Simulation summary

crystal & symmetry & case & functional & remark & result \\
\hline
Sn3NbS2Se3 & P3m1 & - & rVV10 & - & ΔH$_{f}$ -0.33 eV per atom \\
Mg3HgS4 & P-43m & -2.25% uniaxial strain along [001] & MS0 & - & V/N 23.3 A^3/atom \\
MgHg$_{2}$Be$_{3}$S$_{6}$ & Cm & - & r2SCAN & - & static relative permittivity 10.9 \\
ordered Mg$_{0.25}$Hg$_{0.125}$Zn$_{0.625}$Se & P3m1 & +1.5% axial strain in the [11-20] direction & HSE06 & - & V/N 24.8 A^3/atom \\
Sc$_{2}$TiNbGe$_{2}$ & P-4m2 & - & HSE06 & - & calculated band gap 0.00 eV \\
HfTiPtS6 & P3m1 & - & r2SCAN+rVV10 & - & wavenumber of the lowest-lying optical phonon at the Brillouin zone centre (negative if imaginary) 22.99 cm⁻¹ \\
ordered Mg$_{0.4}$Cd$_{0.6}$S & R3m & at p = 1 GPa & r2SCAN+D4 & - & calculated band gap 2.19 eV \\
TaWMo$_{2}$C$_{4}$ & Pmm2 & - & PBEsol & - & V/N 10.5 A^3/atom \\
SnCSi & P3m1 & - & HSE06 & without LO-TO splitting & top zone-centre optical mode 687 cm⁻¹ \\
Ti$_{2}$GaO & R3m & - & r2SCAN & - & wavenumber of the lowest-lying optical phonon at the Brillouin zone centre (negative if imaginary) 123.2 cm⁻¹ \\
Ta2Mo2CN & P-3m1 & - & r2SCAN & - & lattice constant a 3.097 angstrom; unit-cell edge length c 9.435 angstrom; density ρ 12.28 g/cc; nearest-neighbor distance averaged over all atoms 2.142 angstrom \\
ordered Hg$_{0.25}$Zn$_{0.75}$S & Cm & at p = 1.5 GPa & PBEsol & - & V/N 20.2 A^3/atom \\